{"formula": "Co₂Fe₃Mn₂", "case": "(110) film, about 11 Å thick (on the ordered crystal's own axes), with Pt for the outermost Co", "xc": "r2SCAN meta-GGA", "remark": "doubtful", "work function [eV]": 4.7}
{"formula": "Li2FeAlO4", "sg": "Pmn21", "case": "neutral Fe-on-Al antisite, 32-atom cell, from the pure elements", "xc": "r2SCAN meta-GGA", "remark": "doubtful: it includes the strain energy of another functional's geometry", "formation energy [eV]": 4.7}